{"compound": "Ta-Tc compound TaTc", "space_group": "Pm-3m", "method": "PBEsol, fully quasi-harmonic", "full-QHA α_V/3 at 300 K (PBEsol) [10⁻⁶/K]": 5.1}
{"compound": "ThPo", "space_group": "Pm-3m", "method": "r2SCAN+rVV10", "crystal density [g/cm³]": 12.05, "energy relative to the most stable decomposition products [meV per atom]": -84, "cohesive energy per atom [eV per atom]": 5.33, "Fermi-level density of states [per eV per atom]": 0.44}